trigonal AlIn<sub>5</sub>N<sub>6</sub> [P31m, trigonal] by GFN1-xTB (tight binding) => C<sub>44</sub> 25.66 GPa, polycrystalline Poisson's ratio ν (Hill average) 0.325, empirical Vickers hardness estimate 4.756 GPa, v<sub>L</sub> (polycrystal) 4.593 km s⁻¹, transverse sound velocity v<sub>t</sub> of the polycrystalline aggregate 2.340 km s⁻¹, Debye temperature Θ<sub>D</sub> from the average sound velocity 306.8 K
tetragonal GeIn<sub>2</sub>LaSi [I4mm, tetragonal] by SevenNet-0 (machine-learned potential) => C<sub>44</sub> 1.65 GPa, polycrystalline Poisson's ratio ν (Hill average) 0.444